Computed values

Task: estimate the r2SCAN+rVV10 result for Mo-substitutional Fe in freestanding ML 2H-MoS₂ (remark: not checked against measurements).
Answer: formation energy for q = 0, chemical potentials from bcc Fe and bcc Mo 3.54 eV

Task: estimate the r2SCAN on r2SCAN+rVV10 geometries result for an I atom (bonded to 2 Ni and 2 Al of the surface) of reacted TiI4 (split into I3Ti (on Ni) and I (on Al and Ni)) on clean NiAl(110) surface (adsorbate coverage of 1.08 per nm²) (remark: other products may be lower).
Answer: Bader atomic charge q(I) in the electronic ground state -0.45 e, Q_Bader of I (final state, incl. core-hole charge) -0.06 e and increase in the adsorbate's Bader electron population with the core hole (an overestimate of the charge transfer) 0.68

Task: estimate the transition-state theory on HSE06-D3(BJ)//r2SCAN+rVV10 result for the reaction C2H5O* + H* → EtOH at a full inhibitor layer of ethanol (bound by EtOH + OH* → C2H5O* + H2O; 5.4 per nm²) on amorphous Al₂O₃ with 7.2 OH/nm² (supercell area of 1.11 nm²) (remark: r2SCAN+rVV10 missed its lab check on layers' densities and losses; one patch of a glass that a learned potential made; the loss may only thin the layer; the slab has a lower form).
Answer: log10(r_net / s⁻¹) per site at 150 °C, competing reactions neglected 7.1, log10(r_net / s⁻¹) per site at 250 °C, competing reactions neglected 9.0, log10(r_net / s⁻¹) per site at 350 °C, competing reactions neglected 10.2 and log10(r_net / s⁻¹) per site at 450 °C, competing reactions neglected 10.8

Q: What does rev-vdW-DF2 give for CH₂NH₂(a) → CH₂NH(a) + H(a) on the W(110) facet (remark: not checked against measurements)?
A: The reaction energy for separately adsorbed reactants and products is -0.90 eV.

Task: estimate the optB88-vdW//rev-vdW-DF2 result for the reaction 2 Al(CH3)3(g) + 5 MoO2Cl2(g) → Mo(s) + 4 MoOCl2(g) + 2 AlCl(g) + 6 CO(g) + 9 H2(g) (remark: this method missed its lab check, putting depositions too far uphill).
Answer: reaction energy (electronic) 19.85 eV, Gibbs free energy change at 200 °C for gaseous reactants and products each at 1 bar 8.95 eV, Gibbs free energy change at 300 °C for gaseous reactants and products each at 1 bar 7.07 eV and Gibbs free energy change at 400 °C for gaseous reactants and products each at 1 bar 5.19 eV

Q: What does r2SCAN-D4/SMD//B3LYP-D4 give for the aqueous cleavage of the Si-N bond of Si(OSiH3)3-NHSiH3 (a cluster model of silicon oxynitride) by H3PO4 (3 further explicit waters, etchant at 1 mol/L, associative path) (remark: this method missed its lab check; the change with temperature is unreliable; ωB97M-V's Si-N barriers are far below those from measured etch rates)?
A: The log10(k_Eyring/s⁻¹) per bond at 80 °C with 1 mol/L etchant is 2.5 and the log10(k_Eyring/s⁻¹) per bond at 160 °C with 1 mol/L etchant is 2.4.

Task: estimate the r2SCAN+rVV10 result for an isolated slab with 6 metal-atom layers built from bulk ferroelectric Pca21 Hf₀.₅Zr₀.₅O₂ in the (010) orientation (polar axis [001], Hf planes alternating with Zr planes, O → 2 F substitution at a coverage of 1 per 27 Å² on each surface) (remark: not checked against measurements).
Answer: bulk-referenced out-of-plane strain between cation planes 1 and 2 (labeled from the surface, two-face average) -0.6 %, bulk-referenced out-of-plane strain between cation planes 2 and 3 (labeled from the surface, two-face average) 0.2 % and bulk-referenced out-of-plane strain between cation planes 3 and 4 (labeled from the surface, two-face average) -0.5 %

Task: estimate the r2SCAN+rVV10 result for aluminum-doped HfO₂ in the polar Pca2_1 phase, Al on 6.25% of cation sites with compensating V_O on 1.56% of O sites (film orientation (111), -1% biaxial strain, Hf₃₀Al₂O₆₃ simulation cell, one quasi-random structure).
Answer: mean Bader charge on Al atoms 2.60 e, mean Bader charge on Hf atoms 2.73 e and mean Bader charge on O atoms -1.38 e

Task: estimate the CCSD(T)//ωB97X-D3(BJ) result for the gas-phase dissociative ionization e⁻ + CH3CF3 → CF3CH2 + H⁺ + 2 e⁻ (parent molecule: 1,1,1-trifluoroethane).
Answer: thermochemical threshold at 0 K 18.10 eV

Q: What does rev-vdW-DF2//r2SCAN+rVV10 give for the reaction Ti* + H(Me2amd)(g) → Ti(Me2amd)* + H* (on O) (Me2amd = N,N'-dimethylacetamidinate) at a top Ti atom (originally bonded to 5 O) on bare anatase TiO₂(101) (cell area 1.55 nm²) (remark: not checked against measurements; a state may be metastable)?
A: The reaction energy of the ligand uptake step is -0.84 eV.

Q: What does HSE06 on r2SCAN+rVV10 geometries give for a free-standing (100) film of 6 cation layers cut from polar orthorhombic (Pca21) HfO2 (polar axis c, with 1 HCl taken up on each face per 25 Å² cell) (remark: not checked against measurements; sensitive to the arrangement of H; the k-mesh can miss a band edge)?
A: The ionisation potential averaged over the two faces is 8.40 eV, the electron affinity averaged over both surfaces is 3.06 eV and the theoretical band gap Eg (counting any surface states) is 5.3 eV.

Q: What does ωB97M-V//ωB97X-D3(BJ) give for the gas-phase oxidative addition Ir(acac) + CH3OH → IrH(CH3O)(acac) (acac: acetylacetonate) (remark: this method missed its lab check on activation energies)?
A: The ΔH‡(298 K) relative to separated reactants on the singlet surface is -65.3 kJ mol⁻¹.